Simulation summary

compound & theory & remark & result \\
\hline
In/Zn(0001) (single adatom) & transition-state theory on PBEsol with r²SCAN+rVV10's prefactor & the same calculation in r2SCAN+rVV10 missed its lab check on barriers; only a scale, as the barrier is under 3 kT & Γ_hop per path in the easiest direction at 25 °C 4.8e+11 s⁻¹; Γ_hop per path in the easiest direction at 100 °C 5.3e+11 s⁻¹; Γ_hop per path in the easiest direction at 250 °C 5.8e+11 s⁻¹; Γ_hop per path in the easiest direction at 400 °C 6.2e+11 s⁻¹ \\
single W adatom on Mo(110) with 0.25 ML Ag substituted into the top layer & transition-state theory on RPBE with r²SCAN+rVV10's prefactor & not checked against measurements; the adatom is metastable, as it's lower once it enters or rearranges the surface; the added element's arrangement is assumed & Γ_hop per path in the easiest direction at 25 °C 9.2e-13 s⁻¹; Γ_hop per path in the easiest direction at 100 °C 7.5e-08 s⁻¹; Γ_hop per path in the easiest direction at 250 °C 0.029 s⁻¹; Γ_hop per path in the easiest direction at 400 °C 37 s⁻¹ \\
a single Ir adatom on monolayer h-BN & transition-state theory on r²SCAN+rVV10 & this method missed its lab check on barriers; the search for paths was incomplete; functionals disagree on its spin; only a scale, as the barrier is under 3 kT & Γ_hop per path in the easiest direction at 400 °C 1.5e+11 s⁻¹ \\
single manganese adatom on tantalum (110) subjected to 1.5% in-plane biaxial compression & transition-state theory on RPBE with r²SCAN+rVV10's prefactor & not checked against measurements & Γ_hop per path in the easiest direction at 25 °C 2.1e+07 s⁻¹; Γ_hop per path in the easiest direction at 100 °C 2.2e+08 s⁻¹; Γ_hop per path in the easiest direction at 250 °C 3.2e+09 s⁻¹; Γ_hop per path in the easiest direction at 400 °C 1.4e+10 s⁻¹ \\
a single Zn adatom on bare monoclinic HfO2(-111) & transition-state theory on PBEsol with r²SCAN+rVV10's prefactor & the same calculation in r2SCAN+rVV10 missed its lab check on barriers & Γ_hop per path in the easiest direction at 25 °C 8e+08 s⁻¹; Γ_hop per path in the easiest direction at 100 °C 6.5e+09 s⁻¹; Γ_hop per path in the easiest direction at 250 °C 7.1e+10 s⁻¹; Γ_hop per path in the easiest direction at 400 °C 2.7e+11 s⁻¹ \\
a single Ta adatom on W(211) & transition-state theory on PBEsol & the same calculation in r2SCAN+rVV10 missed its lab check on barriers & Γ_hop per path in the easiest direction at 25 °C 2.3 s⁻¹; Γ_hop per path in the easiest direction at 100 °C 580 s⁻¹; Γ_hop per path in the easiest direction at 250 °C 310000 s⁻¹; Γ_hop per path in the easiest direction at 400 °C 1e+07 s⁻¹ \\
lone Pb atom adsorbed on Cl-covered Si(100)-2×1 (two Cl per dimer, one on each Si atom) & transition-state theory on r²SCAN+rVV10 & this method missed its lab check on barriers; the adatom is metastable, as it's lower once it enters or rearranges the surface; may depend on the cell and k-mesh & Γ_hop per path in the easiest direction at 25 °C 0.0019 s⁻¹; Γ_hop per path in the easiest direction at 100 °C 1.7 s⁻¹; Γ_hop per path in the easiest direction at 250 °C 4100 s⁻¹; Γ_hop per path in the easiest direction at 400 °C 300000 s⁻¹ \\
single cobalt adatom on ruthenium (0001) subjected to 1.5% in-plane biaxial compression & transition-state theory on PBEsol with r²SCAN+rVV10's prefactor & not checked against measurements & Γ_hop per path in the easiest direction at 25 °C 3.4e+07 s⁻¹; Γ_hop per path in the easiest direction at 100 °C 3.2e+08 s⁻¹; Γ_hop per path in the easiest direction at 250 °C 4.2e+09 s⁻¹; Γ_hop per path in the easiest direction at 400 °C 1.7e+10 s⁻¹ \\
Mn/Os(0001) (single adatom) & transition-state theory on RPBE with r²SCAN+rVV10's prefactor & the same calculation in r2SCAN+rVV10 missed its lab check on barriers & Γ_hop per path in the easiest direction at 25 °C 8.4e+08 s⁻¹; Γ_hop per path in the easiest direction at 100 °C 4.2e+09 s⁻¹; Γ_hop per path in the easiest direction at 250 °C 2.6e+10 s⁻¹; Γ_hop per path in the easiest direction at 400 °C 7.3e+10 s⁻¹ \\
one Ti adatom on strained Cu(100) (ε_xx = ε_yy = +3%) & transition-state theory on RPBE with r²SCAN+rVV10's prefactor & not checked against measurements & Γ_hop per path in the easiest direction at 25 °C 42000 s⁻¹; Γ_hop per path in the easiest direction at 100 °C 1.6e+06 s⁻¹; Γ_hop per path in the easiest direction at 250 °C 1.1e+08 s⁻¹; Γ_hop per path in the easiest direction at 400 °C 1.1e+09 s⁻¹ \\
a single Al adatom on Pd(100) & transition-state theory on PBEsol & the same calculation in r2SCAN+rVV10 missed its lab check on barriers & Γ_hop per path in the easiest direction at 25 °C 2.2e-08 s⁻¹; Γ_hop per path in the easiest direction at 100 °C 0.00030 s⁻¹; Γ_hop per path in the easiest direction at 250 °C 15 s⁻¹; Γ_hop per path in the easiest direction at 400 °C 6300 s⁻¹ \\
single Na atom adsorbed on monolayer 1T-PtSe2 & transition-state theory on HSE06//r²SCAN+rVV10 with r²SCAN+rVV10's prefactor & the same calculation in r2SCAN+rVV10 missed its lab check on barriers; the program warned about an electronic state; may depend on the cell and k-mesh; only a scale, as the barrier is under 3 kT & Γ_hop per path in the easiest direction at 250 °C 2.9e+11 s⁻¹; Γ_hop per path in the easiest direction at 400 °C 4.6e+11 s⁻¹ \\
Na/Al(100) (single adatom) & transition-state theory on PBEsol with r²SCAN+rVV10's prefactor & the same calculation in r2SCAN+rVV10 missed its lab check on barriers & Γ_hop per path in the easiest direction at 25 °C 1.2e+10 s⁻¹; Γ_hop per path in the easiest direction at 100 °C 3.6e+10 s⁻¹ \\
single titanium adatom on platinum (111) subjected to 3% in-plane biaxial compression & transition-state theory on r²SCAN+rVV10 & not checked against measurements; the program warned about an electronic state & Γ_hop per path in the easiest direction at 25 °C 7.8e+09 s⁻¹; Γ_hop per path in the easiest direction at 100 °C 2.8e+10 s⁻¹; Γ_hop per path in the easiest direction at 250 °C 1.2e+11 s⁻¹ \\
single copper adatom on gold (111) subjected to 1.5% in-plane biaxial compression & transition-state theory on RPBE with r²SCAN+rVV10's prefactor & not checked against measurements & Γ_hop per path in the easiest direction at 25 °C 6.7e+10 s⁻¹ \\
Re_1 on clean GaN(10-10) & transition-state theory on PBEsol with r²SCAN+rVV10's prefactor & the same calculation in r2SCAN+rVV10 missed its lab check on barriers; the adatom is metastable, as it's lower once it enters or rearranges the surface; assumes that the spin changes freely along the path & Γ_hop per path in the easiest direction at 25 °C 2.3e-08 s⁻¹; Γ_hop per path in the easiest direction at 100 °C 0.00030 s⁻¹; Γ_hop per path in the easiest direction at 250 °C 15 s⁻¹; Γ_hop per path in the easiest direction at 400 °C 5900 s⁻¹ \\